DFT results

hexagonal Fe2Cu3Ge [P63/mmc] by PBEsol+DMFT => largest persistent d-electron local moment in the paramagnet 2.321 Bohr magnetons, instantaneous d-shell moment (maximum over sites) 2.610 Bohr magnetons
tetragonal MnIr4CuGe2 [P4/mmm] by PBEsol+DMFT (remark: not the ground state) => largest persistent d-electron local moment in the paramagnet 3.786 Bohr magnetons, instantaneous d-shell moment (maximum over sites) 3.907 Bohr magnetons
trigonal MoMnCrO6 [P312] by PBEsol+DMFT (remark: not the ground state) => largest persistent d-electron local moment in the paramagnet 3.111 Bohr magnetons, instantaneous d-shell moment (maximum over sites) 3.289 Bohr magnetons
tetragonal LiNbIrAl [P4/nmm] by PBEsol+DMFT => largest persistent d-electron local moment in the paramagnet 0.087 Bohr magnetons, instantaneous d-shell moment (maximum over sites) 1.737 Bohr magnetons, quasiparticle mass renormalisation 1.058
tetragonal CoNi12Li3 [P4/mmm] by PBEsol+DMFT => largest persistent d-electron local moment in the paramagnet 1.183 Bohr magnetons, instantaneous d-shell moment (maximum over sites) 1.703 Bohr magnetons, quasiparticle mass renormalisation 2.406
tetragonal Tl2MnSiTe4 [I-42m] by PBEsol+DMFT => largest persistent d-electron local moment in the paramagnet 4.809 Bohr magnetons, instantaneous d-shell moment (maximum over sites) 4.830 Bohr magnetons
tetragonal Mn2Ir4GaAl [P4/mmm] by PBEsol+DMFT => largest persistent d-electron local moment in the paramagnet 3.726 Bohr magnetons, instantaneous d-shell moment (maximum over sites) 3.866 Bohr magnetons
trigonal Ta3NbW2C3 [P3m1], P3m1 order with 25% unlike pairs by PBEsol+DMFT => largest persistent d-electron local moment in the paramagnet 0.067 Bohr magnetons, instantaneous d-shell moment (maximum over sites) 1.683 Bohr magnetons, quasiparticle mass renormalisation 1.014
L12 PtNi3 [Pm-3m], +1.2% shear strain between [110] and [001] by PBEsol+DMFT => largest persistent d-electron local moment in the paramagnet 0.333 Bohr magnetons, instantaneous d-shell moment (maximum over sites) 1.057 Bohr magnetons, quasiparticle mass renormalisation 2.018
orthorhombic MnLi4Au [Cmmm] by PBEsol+DMFT (remark: not the ground state) => largest persistent d-electron local moment in the paramagnet 3.640 Bohr magnetons, instantaneous d-shell moment (maximum over sites) 3.715 Bohr magnetons
hexagonal Mg2NiAl [P63/mmc], -1.5% uniaxial strain along [1-100] by PBEsol+DMFT => largest persistent d-electron local moment in the paramagnet 0.028 Bohr magnetons, instantaneous d-shell moment (maximum over sites) 0.900 Bohr magnetons, quasiparticle mass renormalisation 1.065
hexagonal TaW4TiN6 [P-6m2] by PBEsol+DMFT => largest persistent d-electron local moment in the paramagnet 0.054 Bohr magnetons, instantaneous d-shell moment (maximum over sites) 1.446 Bohr magnetons, quasiparticle mass renormalisation 1.017
orthorhombic Hf4Fe4Co2Rh2AlIn3 [Fmm2] by PBEsol+DMFT => largest persistent d-electron local moment in the paramagnet 0.307 Bohr magnetons, instantaneous d-shell moment (maximum over sites) 1.733 Bohr magnetons, quasiparticle mass renormalisation 1.624
Co2Ni2GeSi [P4mm] by PBEsol+DMFT => largest persistent d-electron local moment in the paramagnet 0.416 Bohr magnetons, instantaneous d-shell moment (maximum over sites) 1.412 Bohr magnetons, quasiparticle mass renormalisation 1.576
monoclinic PdPt2AsTe [P21/m] by PBEsol+DMFT => largest persistent d-electron local moment in the paramagnet 0.015 Bohr magnetons, instantaneous d-shell moment (maximum over sites) 0.738 Bohr magnetons, quasiparticle mass renormalisation 1.009
MgBeMn2Te4 [R3m] by PBEsol+DMFT (remark: not the ground state) => largest persistent d-electron local moment in the paramagnet 4.812 Bohr magnetons, instantaneous d-shell moment (maximum over sites) 4.831 Bohr magnetons
rhombohedral Co2Ag2Cu3 [R3m], at 6 GPa by PBEsol+DMFT => largest persistent d-electron local moment in the paramagnet 1.145 Bohr magnetons, instantaneous d-shell moment (maximum over sites) 1.701 Bohr magnetons, quasiparticle mass renormalisation 3.081
W2RuB2 [P4/mbm] by PBEsol+DMFT => largest persistent d-electron local moment in the paramagnet 0.086 Bohr magnetons, instantaneous d-shell moment (maximum over sites) 1.520 Bohr magnetons, quasiparticle mass renormalisation 1.039
orthorhombic FeCo3Ag [Cmcm] by PBEsol+DMFT => largest persistent d-electron local moment in the paramagnet 2.446 Bohr magnetons, instantaneous d-shell moment (maximum over sites) 2.690 Bohr magnetons
tetragonal MgMnSe2 [P4/mmm], at 5 GPa by PBEsol+DMFT (remark: not the ground state) => largest persistent d-electron local moment in the paramagnet 4.391 Bohr magnetons, instantaneous d-shell moment (maximum over sites) 4.443 Bohr magnetons
Hf3V2Se9Te [P3m1] by PBEsol+DMFT => largest persistent d-electron local moment in the paramagnet 1.166 Bohr magnetons, instantaneous d-shell moment (maximum over sites) 2.118 Bohr magnetons, quasiparticle mass renormalisation 2.128
Ni8Al [I4/mmm] by PBEsol+DMFT => largest persistent d-electron local moment in the paramagnet 0.229 Bohr magnetons, instantaneous d-shell moment (maximum over sites) 1.025 Bohr magnetons, quasiparticle mass renormalisation 1.971
tetragonal TiCo2Sn [P4/mmm], +1% biaxial strain in the (001) plane, other dimensions held by PBEsol+DMFT => largest persistent d-electron local moment in the paramagnet 0.478 Bohr magnetons, instantaneous d-shell moment (maximum over sites) 1.604 Bohr magnetons, quasiparticle mass renormalisation 1.790
CuGeF4 [C2/c] by PBEsol+DMFT => largest persistent d-electron local moment in the paramagnet 0.974 Bohr magnetons, instantaneous d-shell moment (maximum over sites) 0.991 Bohr magnetons
monoclinic CrSbS2 [C2/m] by PBEsol+DMFT => largest persistent d-electron local moment in the paramagnet 3.068 Bohr magnetons, instantaneous d-shell moment (maximum over sites) 3.293 Bohr magnetons
monoclinic Pt2PdTeSe5 [Cm] by PBEsol+DMFT => largest persistent d-electron local moment in the paramagnet 0.045 Bohr magnetons, instantaneous d-shell moment (maximum over sites) 0.908 Bohr magnetons, quasiparticle mass renormalisation 1.024
Co5Pd [P-3m1] by PBEsol+DMFT => largest persistent d-electron local moment in the paramagnet 1.021 Bohr magnetons, instantaneous d-shell moment (maximum over sites) 1.696 Bohr magnetons, quasiparticle mass renormalisation 2.409
NiAs-type chromium(II) telluride [P63/mmc] by PBEsol+DMFT => largest persistent d-electron local moment in the paramagnet 3.809 Bohr magnetons, instantaneous d-shell moment (maximum over sites) 3.973 Bohr magnetons
orthorhombic Sc6ZrTi [Pmm2] by PBEsol+DMFT => largest persistent d-electron local moment in the paramagnet 0.645 Bohr magnetons, instantaneous d-shell moment (maximum over sites) 1.805 Bohr magnetons, quasiparticle mass renormalisation 1.126
rhombohedral K2MnGeF6 [R-3], -1% biaxial strain in the (0001) plane by PBEsol+DMFT => largest persistent d-electron local moment in the paramagnet 4.906 Bohr magnetons, instantaneous d-shell moment (maximum over sites) 4.915 Bohr magnetons
monoclinic HfVSe3Te [Pm] by PBEsol+DMFT => largest persistent d-electron local moment in the paramagnet 1.448 Bohr magnetons, instantaneous d-shell moment (maximum over sites) 2.166 Bohr magnetons, quasiparticle mass renormalisation 2.356
NiCN2 [Cmcm] by PBEsol+DMFT => largest persistent d-electron local moment in the paramagnet 1.698 Bohr magnetons, instantaneous d-shell moment (maximum over sites) 1.788 Bohr magnetons